{"compound": "vacancy-ordered double perovskite SnRb2Br6", "space_group": "Fm-3m", "system": "biaxial ε∥ = -1.5%, (110) plane", "method": "DFT-r2SCAN", "cell volume per atom [Å^3/atom]": 33.8}
{"compound": "B3P2As", "space_group": "Imm2", "method": "DFT-PBEsol", "cell volume per atom [Å^3/atom]": 12.2}
{"compound": "Pd-Ni-In compound PdNiIn3", "space_group": "P3m1", "method": "DFT-PBE", "cell volume per atom [Å^3/atom]": 19.7}
{"compound": "Ge2SiC", "space_group": "Cm", "method": "DFT-PBEsol", "cell volume per atom [Å^3/atom]": 17.3}